First-principles data

According to r2SCAN+rVV10, a 180° domain wall on the (010) plane of Pca2_1 ZrO2 (tetragonal pattern retained, polar layers in registry, εa = +1.5% and εb = 0% normal to the polar axis) has a Zr mean bond length (domain interior) of 2.168 Å, a mean bond length dav of Zr in the domain-wall layer of 2.188 Å and a ⟨d(Zr)⟩, saddle point of wall motion of 2.212 Å.